Computed values

BaSrHfSnO6 (P4/nmm) was studied in DFT (r2SCAN), where its elastic constant C13 equals 88.48 GPa, its elastic constant C33 equals 331.8 GPa and its elastic constant C44 equals 95.69 GPa.
Within BLYP, IrNi3 (Pmm2, orthorhombic) is found to have a theoretical band gap of 0.00 eV.